r²SCAN predicts that Sc2ZnAl3 (Pmm2) has a real part ε1 of the complex permittivity for 633 nm light of 0.17 and an imaginary permittivity ε″ at 633 nm of 19. r²SCAN predicts that Sr2MgIn (Fm-3m) has a real part ε1 of the complex permittivity for 633 nm light of -6.4 and an imaginary permittivity ε″ at 633 nm of 18. r²SCAN gives In2Ga9Al (P4/mmm) a real part ε1 of the complex permittivity for 633 nm light of -51 and an imaginary permittivity ε″ at 633 nm of 26. r²SCAN gives BaMg3Ag2 (C2/m) a real part ε1 of the complex permittivity for 633 nm light of -13 and an imaginary permittivity ε″ at 633 nm of 9.4. r²SCAN predicts that LaIrCN (P4/nmm) has a real part ε1 of the complex permittivity for 633 nm light of 8.5 and an imaginary permittivity ε″ at 633 nm of 4.6. r²SCAN gives Sr2In3Al (P3m1) a real part ε1 of the complex permittivity for 633 nm light of -11 and an imaginary permittivity ε″ at 633 nm of 42. r²SCAN gives SrYPt4Si4 (P4mm) a real part ε1 of the complex permittivity for 633 nm light of -5.9 and an imaginary permittivity ε″ at 633 nm of 10. r²SCAN gives NiSn (Pbam) a real part ε1 of the complex permittivity for 633 nm light of -1.4 and an imaginary permittivity ε″ at 633 nm of 17.